the aqueous cleavage of the Si-As bond of SiH2(OH)-AsH2 (a cluster model of arsenic-doped silicon) by HF with H3O⁺, 3 further explicit waters, etchant at 1 mol/L, its parts already together, associative path by ωB97M-V/SMD//B3LYP-D4 (remark: this method missed its lab check; in ωB97M-V/SMD it lies below a neighboring minimum, so is no barrier from that side) => Gibbs free energy change at 25 °C from the isolated reactants to the third transition state (transfer of hydrogen) 23.6 kJ/mol
hydrogen-free silicon oxycarbide glass with 9 atomic percent carbon (simulated as Si42C10O64), reaction Si-C + CH3OH → Si-OCH3 + H-C of one molecule with one Si-C bond, at one 1.95 Å bond picked as typical, with the attacked Si bonded to 2 O and 2 C, and the leaving C to 4 Si at angles of 96°, 103° and 127° to the bond, with the molecule beside it, before it reacts by r²SCAN+rVV10 (remark: the glass is a bond-switching model) => Bader charge on the attacked Si atom 2.98 e, atoms-in-molecules (AIM) net charge of the leaving carbon -2.61 e, Bader charge of the molecule-derived O -1.19 e, Bader effective charge of the H atom that undergoes transfer 0.62 e
amorphous In-Zn mixed oxide with a molar In-to-Zn ratio of 5:1, In atom (bonded to 6 O; 3.92 Å from the defect) at an O vacancy holding one H (charge +1; as H on metal; the missing O was bonded to 3 In; nearest metals In at 1.9 Å, In at 2.0 Å, In at 2.1 Å, Zn at 3.5 Å and In at 3.5 Å) by r2SCAN (remark: such values missed their lab check, which had only other elements; a learned potential made the glass) => nuclear quadrupole interaction constant C_Q(¹¹⁵In) -214 MHz, EFG asymmetry parameter η 0.39
HfO2 (Pca21), As on O's site, on the 4a site with 3 Hf + 1 O neighbours at a mean 2.21 Å by r2SCAN => net atomic charge of As from Bader analysis, defect charge state +7 2.89 e
gaseous Se(OSiMe3), name: (trimethylsiloxo)selenium by ωB97M-V//ωB97X-D3(BJ) (remark: not checked against measurements) => IP_ad 8.06 eV
bare Ti(0001), ordered monolayer of the phosphonic acid C4H11O3P (R-PO(OH)2 → RPO3H* + ½ H2, R = butyl), 3.37 molecules per nm², 1 per cell by r²SCAN+rVV10 on rev-vdW-DF2 geometries (remark: not checked against measurements; r2SCAN+rVV10's magnetism here may be an artefact; a packing that reacted further is lower, so the layer may not last; without spin, though the layer may be magnetic) => reaction energy per molecule relative to the uncoated surface and gas-phase molecules (negative = favorable) -4.48 eV
ZrSi2 (101) (Cmcm), C49 structure, axes c < a < b, 13.0 Å slab, relaxed in the 1×1 cell, a cut that shares one atomic plane's atoms between the two sides, with Si outermost on one side and Zr and Si on the other, on the side cut with Si outermost, for the Si atom 0.07 Å below the outermost atom by r2SCAN (remark: may depend on the slab's thickness) => vertical shift from the bulk lattice site (positive towards the vacuum) 0.30 angstrom, in-plane displacement from the bulk position 0.29 angstrom, net Bader charge -0.74 e, closest Si–Si separation 2.339 angstrom
the reaction SiCl4* → SiCl3* + Cl* on Ni/Si-terminated NiSi(111) precovered with 1.9 acac per nm², 1.54 nm² cell, acac: acetylacetonate by rev-vdW-DF2 (remark: the barrier may be too low, as DFT didn't follow the whole path) => d_TS(Si-Cl), breaking bond 2.62 angstrom, abs(ν_imag) at the TS, rigid slab 106 1/cm, total net Bader charge of the adsorbed species in the TS geometry -0.76 e, zero-point energy correction to the forward activation energy -0.05 eV
wurtzite GaN (P63mc), Be on Ga's site next to interstitial F, charge 0, atom: Be with 1 F at 1.62 Å and 3 N at 1.72 to 1.79 Å, part of the defect by r²SCAN ΔSCF (remark: such values missed their lab check, which had only other elements; functionals differ on Be's initial-state shifts) => initial-state Be 1s binding-energy shift with respect to the Be_Ga defect with charge -1 0.61 eV, final-state contribution to the Be 1s core-level shift relative to Be on the Ga site in charge state -1 0.22 eV
polar orthorhombic HfO2 (space group 29) with cation-site Lu at 6.25% and compensating O vacancies on 1.56% of the O sublattice, (001) film, -2% biaxial strain, one Hf30Lu2O63 SQS by PBEsol (remark: not checked against measurements) => cell length a 5.131 angstrom, lattice parameter b 4.928 angstrom, unit-cell parameter c 5.136 angstrom
an isolated pair of neutral Re and Ir atoms, lowest electronic state found, spin-unrestricted by scalar-relativistic r²SCAN => ⟨S²⟩ value at R = 0.45 Å 2.01, ⟨S²⟩ value at R = 0.5 Å 2.00, ⟨S²⟩ value at R = 0.6 Å 2.01, ⟨S²⟩ value at R = 0.7 Å 12, ⟨S²⟩ value at R = 0.8 Å 12, ⟨S²⟩ value at R = 0.9 Å 6.10
zinc-blende GaP (F-43m), Au migration by the interstitial mechanism, path: the lowest for long-range travel, charge -1 by PBEsol (remark: a rival form or path lies close; not checked against measurements) => migration volume (positive if pressure raises the barrier) -1.2 Å3, dE_m/dε for in-plane biaxial strain, (001) plane (ε > 0 in tension, min. over orientations) -25 meV/%, strain derivative of the migration barrier for biaxial strain in the (001) plane (tensile positive), maximum over orientations 60 meV/%, lowest (signed) strain coefficient of the migration energy among orientations, under uniaxial tension along [110] -37 meV/%, largest (most positive) strain coefficient of the migration energy among orientations, under uniaxial tension along [110] 72 meV/%